amorphous InGaZnO4, Zn atom (bonded to 4 O; 3.95 Å from the defect) at an O vacancy holding one H (charge +1; as H on metal; the missing O was bonded to 1 In, 1 Ga and 1 Zn; nearest metals Zn at 2.0 Å, Ga at 2.0 Å, In at 2.5 Å, Ga at 2.7 Å and Ga at 3.1 Å) / LAK on r²SCAN geometries (remark: such values missed their lab check; a learned potential made the glass) / ⁶⁷Zn C_Q: 29.1 MHz